{"compound": "PtAl2 (platinum dialuminide)", "space_group": "#225", "system": "substrate-free layer, 1.88 nm thick, parallel to the (110) plane, 9-layer slab", "method": "PBEsol on rescaled r2SCAN geometries", "remark": "this method missed its lab check on elements' work functions", "work function [eV]": 4.58}
{"compound": "bare (-111) surface of monoclinic HfO2", "system": "O atom (in C11H10Co2O5; bonded to C; one of 3 alike) of the adsorbed product of the step CCTBA → CO* + C11H10Co2O5* (CCTBA dissociates at its Co-C bond), coverage = 0.76/nm2", "method": "HSE06 ΔSCF on r2SCAN+rVV10 geometries", "remark": "not checked against measurements; the product may have lower forms; less sure, as electrons probably drifted into a level that the hole pulls down", "core-level O 1s binding-energy shift (relative to O bonded to C in gaseous CCTBA) [eV]": -0.63}
{"compound": "a-Ga2O3", "system": "O atom (bonded to 3 Ga; 3.48 Å from the defect) at interstitial H (charge +1; as a hydroxyl; nearest metals Ga at 2.5 Å, Ga at 2.5 Å, Ga at 2.8 Å, Ga at 2.9 Å and Ga at 3.2 Å)", "method": "LAK on r2SCAN geometries", "remark": "such values missed their lab check; a learned potential made the glass; includes a lasting rearrangement of the glass", "quadrupole coupling C_Q of ¹⁷O [MHz]": 5.74}
{"compound": "bare rutile SnO2(110)", "system": "ordered monolayer of the thiol C6H6S (R-SH → RS* + H*, R = phenyl, H* on a surface anion), 3.11 molecules per nm², 2 per cell", "method": "rev-vdW-DF2", "remark": "this kind of calculation missed its lab check; sensitive to the slab's thickness; such tilts were far too large", "mean tilt of the tails from the surface normal [degrees]": 46}